Simulation summary

## single Na atom on freestanding graphene containing a 21.8° tilt grain boundary composed of 5-7 rings, where it lands
r²SCAN+rVV10 results
remark: the spin state depends on the k-mesh
Hirshfeld moment of Na: 0.00 μB
net spin moment: 0.62 μB

## one Na atom on free-standing pristine monolayer 1H-MoS2, at 2% biaxial tension, where it lands
r²SCAN+rVV10 results
remark: the spin state depends on the k-mesh
Hirshfeld moment of Na: 0.00 μB
net spin moment: 1 μB